r2SCAN-D4//ωB97X-D3(BJ) predicts that the gas-phase dissociative ionization e⁻ + SnHEt → SnH + C2H5⁺ + 2 e⁻ (remark: not checked against measurements) has a 0 K thermochemical limit for the reaction of 10.17 eV.
B2GP-PLYP-D3(BJ)//ωB97X-D3(BJ) predicts that the gas-phase dissociative ionization e⁻ + HNsBu2 → CH3CH2CHNHCH(CH3)CH2CH3 + CH3⁺ + 2 e⁻ (parent molecule: di-sec-butylamine) (remark: this method's mean absolute error is over its lab check's limit) has a 0 K thermochemical limit for the reaction of 13.07 eV.
HSE06 on r2SCAN geometries predicts that a Ga atom (neighbours O at 1.81, 1.83 and 1.84 Å; nearest metal Ga at 2.88 Å; 1.81 Å from the defect) at an O vacancy (charge +1; the missing O was bonded to 2 Ga and 1 Zn; nearest metals Ga at 1.4 Å, Ga at 1.8 Å, Zn at 2.6 Å, Ga at 3.5 Å and Zn at 3.6 Å) in amorphous Ga-Zn-O with Ga:Zn = 2:1 (remark: not checked against measurements; a learned potential made the glass; this method's Ga and In couplings were 30 to 70% too small in two measured radicals; the isotropic part lacks core polarization; this form is never the stable one in HSE06) has an isotropic hyperfine parameter for ⁶⁹Ga of 907 MHz, a smallest-magnitude ⁶⁹Ga A-tensor principal value of 850 MHz, a principal ⁶⁹Ga hyperfine coupling constant of intermediate magnitude of 852 MHz and a ⁶⁹Ga hyperfine principal value (largest in magnitude) of 1019 MHz.
ωB97M-V//ωB97X-D3(BJ) gives the gas-phase dissociative electron attachment e⁻ + Ti(OEt)3 → Ti(OEt)2⁻ + OEt (remark: not checked against measurements; a structure keeps a stray imaginary mode) a 0 K thermochemical limit for the reaction of 3.93 eV.
ωB97M-V/C-PCM//B3LYP-D4 gives the aqueous-phase reaction of two molecules of HF with the low-k SiCOH model cluster Si(OSiH₃)₂(CH₃)–OSiH₃ that breaks the Si–O bond (3 further explicit waters, etchant at 1 mol/L, its parts already together, direct path with no adduct) (remark: this method missed its lab check; the change with temperature is unreliable) a log10 of the pseudo-first-order Eyring rate constant per bond in s⁻¹ at 80 °C and 1 mol/L preassociated etchant of -2.2.
r2SCAN+rVV10 gives substitutional O on the Se site in a freestanding puckered SnSe monolayer (remark: such values missed their lab check) a charge-state transition level (2-/0) referenced to the VBM of 1.48 eV, a charge-state transition level (2-/0) under the CBM of -0.09 eV and a (0/-2) transition level referenced to vacuum of -3.17 eV.
HSE06 ΔSCF gives a Zr atom (bonded to 7 O at 2.03 to 2.23 Å; 6.2 Å into the amorphous ZrO2 from the interface) in a stack of amorphous ZrO2 on amorphous SiO2 (remark: atoms' shifts narrowly missed their lab check; one small model of the interface) a core-level shift (CLS) of Zr 3d from its mean binding energy at interior sites of the amorphous ZrO₂ of -0.04 eV.
r2SCAN predicts that an ordered alloy with O on 1 of 16 Si sites in Si (Fd-3m) (neutral Si15O cell of symmetry Imm2, in tension along [111], other stresses relaxed) (remark: the cell distorts with no load, and only one orientation of that was followed) has a stored elastic energy at 15% elongation of 175.7 meV per atom, a stored elastic energy at 17.5% elongation of 227.2 meV per atom, a stored elastic energy at 20% elongation of 279.4 meV per atom and a stored elastic energy at 22.5% elongation of 328.1 meV per atom.